First-principles data

lone Mo adatom on the Ga-alloyed Cu(100) surface, with Ga in 25% of top-layer sites; transition-state theory on RPBE with r²SCAN+rVV10's prefactor (remark: not checked against measurements; the adatom is metastable, as it's lower once it enters or rearranges the surface; the added element's arrangement is assumed); per-path rate constant for hopping in the lowest-barrier direction at 25 °C 28000 s⁻¹; per-path rate constant for hopping in the lowest-barrier direction at 100 °C 1.1e+06 s⁻¹; per-path rate constant for hopping in the lowest-barrier direction at 250 °C 7.4e+07 s⁻¹; per-path rate constant for hopping in the lowest-barrier direction at 400 °C 7.6e+08 s⁻¹
one adsorbed Rh atom on an Ru(0001) substrate; transition-state theory on PBEsol with r²SCAN+rVV10's prefactor (remark: the same calculation in r2SCAN+rVV10 missed its lab check on barriers); per-path rate constant for hopping in the lowest-barrier direction at 25 °C 400000 s⁻¹; per-path rate constant for hopping in the lowest-barrier direction at 100 °C 9.9e+06 s⁻¹; per-path rate constant for hopping in the lowest-barrier direction at 250 °C 3.9e+08 s⁻¹; per-path rate constant for hopping in the lowest-barrier direction at 400 °C 2.9e+09 s⁻¹
one adsorbed Cu atom on an W(211) substrate; transition-state theory on PBEsol (remark: the same calculation in r2SCAN+rVV10 missed its lab check on barriers); per-path rate constant for hopping in the lowest-barrier direction at 25 °C 1.8e+06 s⁻¹; per-path rate constant for hopping in the lowest-barrier direction at 100 °C 3e+07 s⁻¹; per-path rate constant for hopping in the lowest-barrier direction at 250 °C 7.4e+08 s⁻¹; per-path rate constant for hopping in the lowest-barrier direction at 400 °C 4.4e+09 s⁻¹
single Al adatom on the Al(100) surface; transition-state theory on PBEsol with r²SCAN+rVV10's prefactor (remark: the same calculation in r2SCAN+rVV10 missed its lab check on barriers); per-path rate constant for hopping in the lowest-barrier direction at 25 °C 460 s⁻¹; per-path rate constant for hopping in the lowest-barrier direction at 100 °C 53000 s⁻¹; per-path rate constant for hopping in the lowest-barrier direction at 250 °C 1.2e+07 s⁻¹; per-path rate constant for hopping in the lowest-barrier direction at 400 °C 2.4e+08 s⁻¹